DFT results

Calculations on Ba2Sr2PdAu3 (Pmm2) with MACE-MPA-0 (machine-learned potential) yield a formation energy referenced to the Pmm2 phases of Sr4PdAu3 and Ba4PdAu3 of 7.028 meV per atom.